DFT results

r2SCAN+rVV10 gives K2AgBi (P63/mmc) a shear modulus μ of 12 GPa and a Young's modulus of 30 GPa.

GGA-PBE predicts that Ce2RhIn8 (P4/mmm) has a shear modulus μ of 37.8 GPa and a Young's modulus of 94 GPa.

GGA-PBE gives tetragonal GaRe$_2$ (#139) a shear modulus μ of 108 GPa and a Young's modulus of 284 GPa.

GGA-PBE gives tetragonal B$_2$Ir$_5$Mg$_2$Zn (#127) a shear modulus μ of 49.9 GPa and a Young's modulus of 139 GPa.

GGA-PBE gives B2 TbZn a shear modulus μ of 26.5 GPa and a Young's modulus of 69 GPa.

GGA-PBE predicts that DyRhIn (P-62m) has a shear modulus μ of 30.8 GPa and a Young's modulus of 84 GPa.

GGA-PBE predicts that cubic double perovskite CoO$_6$SbSr$_2$ (spin-unpolarized) has a shear modulus μ of 92 GPa and a Young's modulus of 226 GPa.

r²SCAN predicts that YCu2C2 (I4/mmm) has a shear modulus μ of 21.4 GPa and a Young's modulus of 60 GPa.